(0001) surface of β-Si₃N₄ bearing 6.0 NH₂ and 6.0 NH per square nanometer, band of the antisymmetric N-H stretch of weakly hydrogen-bonded NH2 bonded to Hf and Si (one mode per cell) at the reacting site before the step N-H* + N-HfCl3* → (N)2HfCl2* + HCl (earlier: HfCl4 binds at N-H and loses Cl as HCl), 1.5 nm² cell by r2SCAN+rVV10 (remark: not checked against measurements) => IR intensity per cell from the dynamic dipole normal to the surface 10 km/mol
hydroxylated (101) face of α-cristobalite SiO₂ with 4.9 OH nm⁻² present as single silanols, band of the bend of OH bonded to Si (one mode per cell) at the reacting site after the step La-O-H* + Hf(NMe2)4 → La-O-Hf(NMe2)3* + HNMe2 (earlier: LaCp3 binds at O-H and loses Cp as CpH, then H2O replaces the grafted group's Cp with OH, releasing CpH (twice)), 1.6 nm² cell by rev-vdW-DF2 (remark: not checked against measurements; other bonds also changed, which the equation doesn't show; the product may have lower forms) => IR intensity per cell from the dynamic dipole normal to the surface 4.7 km/mol
uncovered amorphous InGaZnO₄, band of the symmetric C-H stretch of CH3 bonded to Al (one mode per cell) at the reacting site after the step AlMe2* → AlMe* + Me* (earlier: AlMe3 monomer dissociates at its bond to Me), 1.2 nm² cell by PBEsol (remark: not checked against measurements; one small patch, and a learned potential made the glass; the product may have lower forms; rough, from few k-points) => infrared intensity per cell, sum of the two in-plane polarizations 2.2 km/mol
Si(100)-(2×1), with one NH2 and one H on each dimer, and every NH2 on the same side of the row, band of the wag of NH2 bonded to Si (4 modes per cell) at the reacting site before the step N-H* + MoO2Cl2 → N-MoO2Cl* + HCl, 1.2 nm² cell by PBEsol (remark: not checked against measurements; rough, from few k-points) => infrared intensity per cell, sum of the two in-plane polarizations 890 km/mol
OH-terminated α-Al₂O₃(11̄02) with 4.1 terminal OH nm⁻² and 4.1 bridging OH nm⁻², band of the bend of OH bonded to three Al (the 4th highest in wavenumber of 4 such; 2 modes per cell) at the reacting site after the step O-H* + SiMe3(NMe2) → O-SiMe3* + HNMe2, 1.2 nm² cell by r2SCAN+rVV10 (remark: not checked against measurements; the product may have lower forms) => IR intensity per cell from the dynamic dipole normal to the surface 55 km/mol